First-principles data

Task: estimate the DFT (PBEsol) result for the (110) RuFe2Al3 surface in P4/mmm (film thickness 6.2 Å).
Answer: average nearest-neighbor distance 2.474 Å, film thickness measured between the outermost atomic centers 4.355 Å and min. internuclear distance 2.405 Å

Q: What does DFT (PBEsol) give for the (11-20) surface of Al2BPAs2 in P3m1 (9.4 Å film)?
A: The average nearest-neighbor distance is 2.212 Å, the film thickness measured between the outermost atomic centers is 8.508 Å and the min. internuclear distance is 1.972 Å.

Task: estimate the DFT (r2SCAN) result for the (11-20) Cu3Al4 surface in R3m (film thickness 6.8 Å).
Answer: average nearest-neighbor distance 2.526 Å, film thickness measured between the outermost atomic centers 5.630 Å and min. internuclear distance 2.432 Å

Q: What does DFT (r2SCAN) give for the (101) Hf4MoGe3 surface in I4/mcm (film thickness 4.7 Å)?
A: The average nearest-neighbor distance is 2.653 Å, the film thickness measured between the outermost atomic centers is 3.266 Å and the min. internuclear distance is 2.472 Å.

Q: What does DFT (PBEsol) give for a slab cut parallel to the (100) plane of CoPt2Ni4 (thickness: approx. 8 Å, indexing: ordered cell, substitution: Fe for outermost Pt)?
A: The average nearest-neighbor distance is 2.403 Å, the height difference Δz between the highest and lowest atoms is 7.320 Å and the nearest-neighbour distance from a substitution site to the rest of the slab is 2.304 Å.

Q: What does DFT (r2SCAN) give for the (11-20) Rh2Zn4GeSi surface in P-6m2 (film thickness 6.1 Å)?
A: The average nearest-neighbor distance is 2.425 Å, the film thickness measured between the outermost atomic centers is 4.291 Å and the min. internuclear distance is 2.223 Å.

Q: What does hybrid DFT (HSE06) give for the (10-10) surface of NaN3 in R-3m (7.4 Å film)?
A: The average nearest-neighbor distance is 1.456 Å, the film thickness measured between the outermost atomic centers is 6.681 Å and the min. internuclear distance is 1.144 Å.

Task: estimate the DFT (r2SCAN) result for the (100) surface of YPd3Au4 in Immm (7.9 Å film).
Answer: average nearest-neighbor distance 2.805 Å, film thickness measured between the outermost atomic centers 6.178 Å and min. internuclear distance 2.759 Å

Task: estimate the DFT (r2SCAN) result for the (110) Rh8Cu surface in I4/mmm (film thickness 16.9 Å).
Answer: average nearest-neighbor distance 2.631 Å, film thickness measured between the outermost atomic centers 14.98 Å and min. internuclear distance 2.583 Å

Task: estimate the DFT (r2SCAN) result for the (100) Sn5SSe4 surface in I4/mmm (film thickness 8.4 Å).
Answer: average nearest-neighbor distance 2.733 Å, film thickness measured between the outermost atomic centers 8.464 Å and min. internuclear distance 2.634 Å

Q: What does DFT (r2SCAN) give for the (10-10) NbCu2 surface in P63/mmc (film thickness 8.4 Å)?
A: The average nearest-neighbor distance is 2.487 Å, the film thickness measured between the outermost atomic centers is 7.021 Å and the min. internuclear distance is 2.358 Å.

Q: What does DFT (r2SCAN) give for the (010) surface of Ga5PAs2Sb2 in Cm (6.1 Å film)?
A: The average nearest-neighbor distance is 2.451 Å, the film thickness measured between the outermost atomic centers is 4.808 Å and the min. internuclear distance is 2.326 Å.

Q: What does DFT (PBEsol) give for the (100) CaRhCoP2 surface in I-4m2 (film thickness 5.8 Å)?
A: The average nearest-neighbor distance is 2.337 Å, the film thickness measured between the outermost atomic centers is 4.564 Å and the min. internuclear distance is 2.112 Å.

Q: What does DFT (PBEsol) give for the (110) surface of FeZn2 in Cmcm (10.2 Å film)?
A: The average nearest-neighbor distance is 2.454 Å, the film thickness measured between the outermost atomic centers is 9.488 Å and the min. internuclear distance is 2.390 Å.

Q: What does DFT (r2SCAN) give for the (110) NbRu2RhAl2 surface in P4mm (film thickness 4.3 Å)?
A: The average nearest-neighbor distance is 2.537 Å, the film thickness measured between the outermost atomic centers is 2.327 Å and the min. internuclear distance is 2.533 Å.

Task: estimate the DFT (PBEsol) result for the (100) AgSnBi surface in I4mm (film thickness 5.0 Å).
Answer: average nearest-neighbor distance 2.918 Å, film thickness measured between the outermost atomic centers 3.124 Å and min. internuclear distance 2.818 Å